Calculated properties

* h-BN in P63/mmc, interstitial Mg: DD-RSH-CAM (remark: a lower state may be missing; the carriers may be the host's own; this method missed its lab check on levels) emission FWHM at 300 K for hole capture in charge state +1 0.92 eV
* CuAu-ordered AlAs2Ga in P-4m2, Cu_Ga, an ordered alloy: HSE06 (remark: may be too deep; this method missed its lab check on levels) free-to-bound emission linewidth at 300 K (electron capture in charge state -1) 0.21 eV